Simulation summary

We ran AM05 on the (10-10) surface of wurtzite CdTe [P63mc] (16.2 Å film) and found that its ionization potential is 5.29 eV. In experiments on CdTe (F-43m), the ionisation energy is 5.72 eV.

When a (010)-oriented In2Sc2YN5 surface [Imm2, no. 44] (4.6 Å thin film) is calculated with PBE, the ionization potential is 3.71 eV.